First-principles data

Formula	System	Functional	Bader charge of Ca (ground state) [e]
m-hafnia	vacancy–calcium complex (V_O–Ca_Hf), charge 0, on the O site with 3 Hf at 2.04 to 2.14 Å, atom: Ca with 6 O at 2.19 to 2.34 Å, part of the defect	r2SCAN	1.56